- As4 N6 O1 (Pnnm, #58): DFT (PBEsol) electron effective mass m* 0.34 mₑ
- intermetallic Y₃In₅ (Cmmm, #65): DFT (PBEsol) mean atomic volume 25 Å^3/atom